Sc$_{5}$Si$_{6}$ [Cmmm] by r²SCAN, intrinsic part, bands filled at 300 K => r2SCAN SHC -40 ħ/e S/cm, SHC for spin along the spin-current direction (r2SCAN) 40 ħ/e S/cm
La5SbTe4 [I4/m] by r²SCAN, intrinsic part, bands filled at 300 K => r2SCAN SHC -53 ħ/e S/cm, SHC for spin along the spin-current direction (r2SCAN) 11 ħ/e S/cm
padmaite (PdBiSe) by r²SCAN, intrinsic part, bands filled at 300 K => r2SCAN SHC 478 ħ/e S/cm, SHC for spin along the spin-current direction (r2SCAN) 55 ħ/e S/cm
Nb$_{5}$Si$_{3}$ [I4/mcm] by r²SCAN, intrinsic part, bands filled at 300 K => r2SCAN SHC -607 ħ/e S/cm
BiTeSe [C2/m] by r²SCAN, intrinsic part, bands filled at 300 K => r2SCAN SHC -7 ħ/e S/cm, SHC for spin along the spin-current direction (r2SCAN) 61 ħ/e S/cm
V5S4 [I4/m] by r²SCAN, intrinsic part, bands filled at 300 K => r2SCAN SHC -127 ħ/e S/cm, SHC for spin along the spin-current direction (r2SCAN) 123 ħ/e S/cm
Pd$_{5}$Se$_{4}$ [I4/m] by r²SCAN, intrinsic part, bands filled at 300 K => r2SCAN SHC 237 ħ/e S/cm, SHC for spin along the spin-current direction (r2SCAN) 85 ħ/e S/cm
ullmannite-type NiSbSe by r²SCAN, intrinsic part, bands filled at 300 K => r2SCAN SHC 294 ħ/e S/cm, SHC for spin along the spin-current direction (r2SCAN) 92 ħ/e S/cm
La$_{2}$O [R$\bar{3}$m] by r²SCAN, intrinsic part, bands filled at 300 K (remark: without its moments) => r2SCAN SHC -54 ħ/e S/cm, SHC for spin along the spin-current direction (r2SCAN) 26 ħ/e S/cm
Sc$_{3}$SbSe$_{2}$ [C2/c] by r²SCAN, intrinsic part, bands filled at 300 K => r2SCAN SHC -18 ħ/e S/cm, SHC for spin along the spin-current direction (r2SCAN) 34 ħ/e S/cm
AgPt$_{2}$Ca$_{2}$ [Immm] by r²SCAN, intrinsic part, bands filled at 300 K => r2SCAN SHC 212 ħ/e S/cm, SHC for spin along the spin-current direction (r2SCAN) 323 ħ/e S/cm
zincblende BiGa by r²SCAN, intrinsic part, bands filled at 300 K => r2SCAN SHC 14 ħ/e S/cm, SHC for spin along the spin-current direction (r2SCAN) 0 ħ/e S/cm
Sn$_{2}$Hf [P6$_{2}$22] by r²SCAN, intrinsic part, bands filled at 300 K => r2SCAN SHC -281 ħ/e S/cm, SHC for spin along the spin-current direction (r2SCAN) 287 ħ/e S/cm
TaSc$_{4}$N$_{5}$ [I4/m] by r²SCAN, intrinsic part, bands filled at 300 K => r2SCAN SHC -41 ħ/e S/cm, SHC for spin along the spin-current direction (r2SCAN) 47 ħ/e S/cm
Ga$_{3}$Au$_{2}$Pd [P$\bar{3}$m1] by r²SCAN, intrinsic part, bands filled at 300 K => r2SCAN SHC 570 ħ/e S/cm, SHC for spin along the spin-current direction (r2SCAN) 26 ħ/e S/cm
B2 RhLu by r²SCAN, intrinsic part, bands filled at 300 K => r2SCAN SHC 793 ħ/e S/cm, SHC for spin along the spin-current direction (r2SCAN) 0 ħ/e S/cm
hexagonal Ta$_{5}$Si$_{3}$ by r²SCAN, intrinsic part, bands filled at 300 K => r2SCAN SHC -1054 ħ/e S/cm, SHC for spin along the spin-current direction (r2SCAN) 72 ħ/e S/cm